Calculated properties

With r2SCAN+U, we obtain for tetragonal Mg2VO4(110) surface (space group I41/amd) (a half layer of Mg2O4 termination above V) a position of filled surface states above the valence band edge of 0.12 eV and a tensile surface stress τ averaged over in-plane directions of -0.1 N/m.
Calculations on tetragonal AgBS2(102) surface (space group I-42d) (S termination above Ag2B2S2) with r²SCAN yield a position of filled surface states above the valence band edge of 0.18 eV, an onset of empty surface states below the bulk CB edge of 0.67 eV and a tensile surface stress τ averaged over in-plane directions of 0.8 N/m.
With r²SCAN, we obtain for pseudowollastonite-type SrSiO3(10-1) surface (O termination above Sr) a position of filled surface states above the valence band edge of 0.71 eV and a tensile surface stress τ averaged over in-plane directions of 0.3 N/m.
With r2SCAN+U, we obtain for 2H-CuCrO2(10-10) surface (CuO2 termination above 2 Cr) a position of filled surface states above the valence band edge of 0.41 eV, an onset of empty surface states below the bulk CB edge of 0.32 eV and a tensile surface stress τ averaged over in-plane directions of 0.8 N/m.